| Crystal | Space group | Method | Remark | Energy relative to the Cm order with 75% unlike pairs [meV/atom] |
|---|---|---|---|---|
| ordered Ge0.5Si0.5O2 | Cc | AM05 | doubtful: it includes the strain energy of another functional's geometry | -3.381 |